Co3RuPd4Si4 (I-42m) by BEEF-vdW → DOS near EF (about ±0.4 eV) 0.815 states/eV per atom, spin polarization P close to the Fermi level -40.55 %, largest atomic spin magnetic moment 0.855 μB
MnPtNi2 (C2/m) by r2SCAN+rVV10 → DOS near EF (about ±0.4 eV) 0.619 states/eV per atom, spin polarization P close to the Fermi level -18.90 %, largest atomic spin magnetic moment 3.771 μB
CrFe2Ir9 (P-3m1) by PBEsol+SOC → DOS near EF (about ±0.4 eV) 1.099 states/eV per atom, largest atomic spin magnetic moment 2.601 μB, magnitude of the largest atomic orbital magnetic moment 0.114 μB
NiTaO4 (F222), cell parameters taken from FeTaO4 by N12 → DOS near EF (about ±0.4 eV) 0.365 states/eV per atom, largest atomic spin magnetic moment 0.685 μB
SrHg2 (Cmmm) by r2SCAN-L (remark: doubtful: the cell's symmetry or starting geometry may have kept it from a lower structure) → DOS near EF (about ±0.4 eV) 0.602 states/eV per atom
VIr2Rh (P4/mmm) by HSE06 → DOS near EF (about ±0.4 eV) 0.372 states/eV per atom, maximum zone-centre vibrational frequency of the computational cell 273.0 cm^-1, excess enthalpy over a mechanical mixture of Pm-3m VIr3 and Pm-3m VRh3 -7.650 meV/atom
Ta3P5 (Cmcm), under biaxial strain of +3% in the (010) plane, other dimensions fixed by HISS+SOC → DOS near EF (about ±0.4 eV) 0.353 states/eV per atom, energy relative to the unstrained structure 20.77 meV/atom, average in-plane stress (σxx + σyy)/2 (tensile > 0) 5.572 GPa
WTi2O6 (C2) by MS-B86bl → DOS near EF (about ±0.4 eV) 0.377 states/eV per atom, spin polarization P close to the Fermi level 28.06 %, largest atomic spin magnetic moment 0.787 μB
Ti2Mo2Se5Te3 (P3m1), cell parameters taken from W2Mo2Se5Te3 by LDA → DOS near EF (about ±0.4 eV) 0.468 states/eV per atom
MnFeGa2 (P4/mmm) by MS-PBEl → DOS near EF (about ±0.4 eV) 0.482 states/eV per atom, spin polarization P close to the Fermi level -34.27 %, largest atomic spin magnetic moment 2.760 μB
SrAgAl2Si (Imm2) by LDA → DOS near EF (about ±0.4 eV) 0.236 states/eV per atom
Sr3Ag2Sn2P4 (P-3m1), cell parameters taken from Sr3Ag2Zn2P4 by r²SCAN → DOS near EF (about ±0.4 eV) 0.154 states/eV per atom
Ga2Al3O8 (C2/m) by PBEsol → DOS near EF (about ±0.4 eV) 0.384 states/eV per atom, Hill-averaged shear modulus GH 80.39 GPa, aggregate Young's modulus Y (VRH) 210.2 GPa, Poisson's ratio (Voigt–Reuss–Hill average) 0.307, longitudinal acoustic velocity (polycrystalline average) 7.960 km/s, speed of sound (shear waves, polycrystal) 4.201 km/s
Au3Ga3SSe5 (Cm) by rVV10 → DOS near EF (about ±0.4 eV) 0.324 states/eV per atom
W3RuCN (C2) by r²SCAN → DOS near EF (about ±0.4 eV) 0.474 states/eV per atom, maximum zone-centre vibrational frequency of the computational cell 766.9 cm^-1
La6As2PSb3 (C2/m) by r²SCAN → DOS near EF (about ±0.4 eV) 0.128 states/eV per atom, maximum zone-centre vibrational frequency of the computational cell 201.4 cm^-1, excess enthalpy over a mechanical mixture of R-3m La2AsSb and R-3m La2PSb 0.975 meV/atom
BaSrAu4Ag2Zn4 (C2/m), at a pressure of 1.5 GPa by BEEF-vdW → DOS near EF (about ±0.4 eV) 0.368 states/eV per atom
CuC2As3 (Cmcm) by rVV10 → DOS near EF (about ±0.4 eV) 0.342 states/eV per atom
Ti3CuRh2 (P4/mmm) by LDA (VWN) → DOS near EF (about ±0.4 eV) 1.172 states/eV per atom
TaVIr2O8 (Immm), ε_biax = -0.5% in the (001) plane by PBEsol → DOS near EF (about ±0.4 eV) 0.393 states/eV per atom, spin polarization P close to the Fermi level 28.04 %, largest atomic spin magnetic moment 0.827 μB, energy relative to the unstrained structure 1.133 meV/atom, average in-plane stress (σxx + σyy)/2 (tensile > 0) -3.514 GPa
Ag3Au3O4 (R-3m) by AM05 → DOS near EF (about ±0.4 eV) 0.509 states/eV per atom, elastic tensor component C13 40.48 GPa, elastic tensor component C33 81.59 GPa, maximum zone-centre vibrational frequency of the computational cell 567.4 cm^-1, excess enthalpy over a mechanical mixture of R-3m Au3O2 and R-3m Ag3O2 -1.334 meV/atom
A15 Ta3Si by TM → DOS near EF (about ±0.4 eV) 0.909 states/eV per atom
Pd6In3Tl2Ga (Cmmm) by SOGGA11 → DOS near EF (about ±0.4 eV) 0.366 states/eV per atom
Hf2SnPtSe8 (P2/m), +2.4% strain applied along the [100] axis by LDA → DOS near EF (about ±0.4 eV) 0.268 states/eV per atom